Simulation summary

## reaction InH$_2$(g) + e⁻ → InH(g) + H⁻(g)
PBE0-D3(BJ)//ωB97X-D3(BJ) results
remark: not checked against measurements
E$_{th}$ (thermochemical, 0 K): 0.84 eV

## gas-phase ion-pair formation e⁻ + AlCl(NEt2) → AlCl⁻ + NEt2⁺ (rearranged) + e⁻
B2GP-PLYP-D3(BJ)//ωB97X-D3(BJ) results
remark: not checked against measurements
E$_{th}$ (thermochemical, 0 K): 6.89 eV

## gas-phase dissociative electron attachment e⁻ + Y(MeCp)2 → Y(MeCp)⁻ + MeCp
PBE0-D3(BJ)//ωB97X-D3(BJ) results
remark: not checked against measurements
E$_{th}$ (thermochemical, 0 K): 3.59 eV

## gas-phase dissociative electron attachment e⁻ + Ta(O)Me → TaO + CH3⁻
PBE0-D3(BJ)//ωB97X-D3(BJ) results
remark: not checked against measurements
E$_{th}$ (thermochemical, 0 K): 2.83 eV

## gas-phase negative ion formation via e⁻ + RuFCl3 → RuCl3⁻ + F
B2GP-PLYP-D3(BJ)//ωB97X-D3(BJ) results
remark: not checked against measurements; a ground state's spin is unsure
E$_{th}$ (thermochemical, 0 K): -0.37 eV

## the gas-phase dissociative electron attachment e⁻ + AsOBr3 → AsBr3⁻ + O
CCSD(T)//ωB97X-D3(BJ) results
remark: not checked against measurements
E$_{th}$ (thermochemical, 0 K): 1.16 eV

## the gas-phase ion-pair formation e⁻ + SnCl3(NiPr2) → SnCl2(NiPr2)⁺ (as loosely held pieces) + Cl⁻ + e⁻
PBE0-D3(BJ)//ωB97X-D3(BJ) results
remark: not checked against measurements
E$_{th}$ (thermochemical, 0 K): 5.41 eV

## gas-phase ion-pair formation e⁻ + ScHEt2 → ScEt2⁺ (rearranged) + H⁻ + e⁻
r2SCAN-D4//ωB97X-D3(BJ) results
remark: not checked against measurements
E$_{th}$ (thermochemical, 0 K): 7.67 eV

## gas-phase ion-pair formation e⁻ + FeCpCl(CO)2 → FeCl(CO)2⁺ + Cp⁻ + e⁻
PBE0-D3(BJ)//ωB97X-D3(BJ) results
remark: not checked against measurements
E$_{th}$ (thermochemical, 0 K): 8.61 eV

## the gas-phase dissociative ionization e⁻ + TaCl5(thf) → TaCl4(thf)⁺ + Cl + 2 e⁻, thf: tetrahydrofuran
ωB97M-V//ωB97X-D3(BJ) results
remark: not checked against measurements
E$_{th}$ (thermochemical, 0 K): 10.15 eV

## the gas-phase dissociative electron attachment e⁻ + WCl5(OH2) → WCl4(OH2) + Cl⁻
ωB97M-V//ωB97X-D3(BJ) results
remark: not checked against measurements
E$_{th}$ (thermochemical, 0 K): -1.04 eV

## gas-phase dissociative ionization e⁻ + PO(OMe)2 → PO(OMe)⁺ + OCH3 + 2 e⁻
PBE0-D3(BJ)//ωB97X-D3(BJ) results
remark: not checked against measurements
E$_{th}$ (thermochemical, 0 K): 12.23 eV

## gas-phase dissociative electron attachment e⁻ + Zn(CH2Ph)Cl → Zn(CH2Ph) + Cl⁻
B2GP-PLYP-D3(BJ)//ωB97X-D3(BJ) results
remark: not checked against measurements
E$_{th}$ (thermochemical, 0 K): 0.99 eV

## reaction TiF$_4$(py)(g) + e⁻ → TiF$_4$⁻(g) + C5H5N(g), py: pyridine
ωB97M-V//ωB97X-D3(BJ) results
remark: not checked against measurements
E$_{th}$ (thermochemical, 0 K): -0.92 eV

## gas-phase dissociative ionization e⁻ + CF2=CFCH=CH2 → CH2CCFCF2 + H⁺ + 2 e⁻, parent molecule: 1,1,2-trifluoro-1,3-butadiene
r2SCAN-D4//ωB97X-D3(BJ) results
E$_{th}$ (thermochemical, 0 K): 17.81 eV

## gas-phase dissociative electron attachment e⁻ + BMe2(CH2tBu) → BMe(CH2tBu) + CH3⁻
PBE0-D3(BJ)//ωB97X-D3(BJ) results
remark: not checked against measurements
E$_{th}$ (thermochemical, 0 K): 4.23 eV

## gas-phase dissociative ionization e⁻ + Zr(NHMe)(OMe)3 → Zr(OMe)3⁺ + NHMe + 2 e⁻
B2GP-PLYP-D3(BJ)//ωB97X-D3(BJ) results
remark: not checked against measurements
E$_{th}$ (thermochemical, 0 K): 9.72 eV

## the gas-phase dissociative ionization e⁻ + FeH → Fe⁺ + H + 2 e⁻
r2SCAN-D4//ωB97X-D3(BJ) results
remark: not checked against measurements; a ground state's spin is unsure
E$_{th}$ (thermochemical, 0 K): 10.04 eV

## ion-pair production in the gas phase (e + Co(CO)$_3$ → CO⁺ + Co(CO)$_2$⁻ + e)
CCSD(T)//ωB97X-D3(BJ) results
remark: not checked against measurements; some of this molecule's thresholds have a large triples correction; spin-contaminated; a ground state's spin is unsure
E$_{th}$ (thermochemical, 0 K): 14.60 eV

## e + TaClBr$_3$ → Br + TaClBr$_2$+ + 2e (dissociative ionization, gas phase)
B2GP-PLYP-D3(BJ)//ωB97X-D3(BJ) results
remark: not checked against measurements
E$_{th}$ (thermochemical, 0 K): 11.14 eV

## reaction ZrCl$_3$(NSi$_2$H$_6$)(g) + e⁻ → ZrCl$_3$⁻(g) + NSi$_2$H$_6$(g)
PBE0-D3(BJ)//ωB97X-D3(BJ) results
remark: not checked against measurements; a ground state's spin is unsure
E$_{th}$ (thermochemical, 0 K): 3.25 eV

## Ti(NH$_2$)⁻ formation by electron attachment to gas-phase TiCl(NH$_2$) with loss of a neutral chlorine atom
PBE0-D3(BJ)//ωB97X-D3(BJ) results
remark: not checked against measurements
E$_{th}$ (thermochemical, 0 K): 4.44 eV

## reaction RuI$_2$(CO)$_4$(g) + e⁻ → RuI$_2$(CO)$_3$⁻(g) + CO(g)
B2GP-PLYP-D3(BJ)//ωB97X-D3(BJ) results
remark: not checked against measurements
E$_{th}$ (thermochemical, 0 K): -1.63 eV

## gas-phase dipolar dissociation e⁻ + RuS → Ru⁺ + S⁻ + e⁻
B2GP-PLYP-D3(BJ)//ωB97X-D3(BJ) results
remark: not checked against measurements; includes a large, rough spin-orbit shift; an atom's spin-orbit lowering may be too small
E$_{th}$ (thermochemical, 0 K): 9.23 eV

## the gas-phase dissociative electron attachment e⁻ + SiCl(NMe2)2 → SiCl(NMe2)⁻ + NMe2
PBE0-D3(BJ)//ωB97X-D3(BJ) results
remark: not checked against measurements
E$_{th}$ (thermochemical, 0 K): 1.65 eV

## gas-phase dissociative electron attachment e⁻ + SiH2(NMe2)2 → SiH2(NMe2)⁻ + NMe2
B2GP-PLYP-D3(BJ)//ωB97X-D3(BJ) results
remark: not checked against measurements
E$_{th}$ (thermochemical, 0 K): 2.96 eV

## gas-phase dissociative ionization e⁻ + GaCl2(NEtMe) → GaCl2 + NEtMe⁺ (rearranged) + 2 e⁻
PBE0-D3(BJ)//ωB97X-D3(BJ) results
remark: not checked against measurements
E$_{th}$ (thermochemical, 0 K): 8.26 eV

## BH(OH)⁻ formation by electron attachment to gas-phase BH$_2$(OH) with loss of a neutral hydrogen atom
r2SCAN-D4//ωB97X-D3(BJ) results
remark: not checked against measurements
E$_{th}$ (thermochemical, 0 K): 4.31 eV

## dissociative electron ionisation of an isolated SnClI molecule giving neutral SnI, Cl⁺ and 2 outgoing electrons
PBE0-D3(BJ)//ωB97X-D3(BJ) results
remark: not checked against measurements
E$_{th}$ (thermochemical, 0 K): 16.79 eV

## NbI$_2$⁻ formation by electron attachment to gas-phase NbI$_3$ with loss of a neutral iodine atom
PBE0-D3(BJ)//ωB97X-D3(BJ) results
remark: not checked against measurements; includes a large, rough spin-orbit shift
E$_{th}$ (thermochemical, 0 K): 0.95 eV

## formation of the InH(OH$_2$)⁺/H⁻ ion pair in electron collisions with free InH$_2$(OH$_2$) molecules
PBE0-D3(BJ)//ωB97X-D3(BJ) results
remark: not checked against measurements
E$_{th}$ (thermochemical, 0 K): 8.04 eV

## dissociative ionization of gaseous Co(CO)$_2$(NO)(N$_2$) to Co(CO)(NO)(N$_2$)⁺ + CO + 2e⁻ by electron impact
PBE0-D3(BJ)//ωB97X-D3(BJ) results
remark: not checked against measurements
E$_{th}$ (thermochemical, 0 K): 8.70 eV